First-principles data

According to RPBE, the rearranged defect that replaces one Zr with B in ZrSi2 (space group No. 63) (remark: not checked against measurements) has a relative formation energy of B (most stable site = 0) under extreme Zr-rich conditions, at which a native defect forms at no energy cost of 4.31 eV, a relative formation energy of B (most stable site = 0) under extreme Si-rich conditions, at which a native defect forms at no energy cost of 0.00 eV and an E_f − E_f,min for B sites at mid-range chemical potentials of 2.09 eV.